{"formula": "La2TiBiO6", "sg": "R3", "case": "tin dopant on a titanium site (Sn_Ti), 1/4 substitution", "xc": "DFT-r2SCAN", "total spin magnetic moment of the cell [μ_B]": 4, "largest atomic spin magnetic moment [μ_B]": 0.110}
{"formula": "PdNiGe2", "sg": "Pmn21", "xc": "PET-OMat-S (machine-learned potential)", "min. optical phonon freq. at Γ (imag. as negative) [cm^-1]": 82.85}
{"formula": "Pt2Mo-type VNi2", "sg": "Immm", "case": "(110) surface, 8.1 Å film", "xc": "DFT-PBEsol", "work function φ [eV]": 5.0}
{"formula": "Janus SnSSe", "sg": "P3m1", "case": "neutral Se vacancy, under +0.8% of biaxial strain in the (0001) plane, 27-atom cell, from the pure elements", "xc": "PET-OMat-S+D3(BJ) (machine-learned potential)", "formation energy [eV]": 1.7}